Calculated properties

Within r²SCAN, CaCuP [P63/mmc, no. 194] is found to have a formation energy of -1.0 eV per atom.
Within r²SCAN, Sc4SeS4 [C2/m] is found to have a calculated E_gap of 0.0 eV.